crystal, symmetry, functional, cell volume per atom [Å3/atom]
Mg2CdTe2Se, Cmc21, WC, 31.8
CdHg3SSe2Te, Cm, r²SCAN, 29.8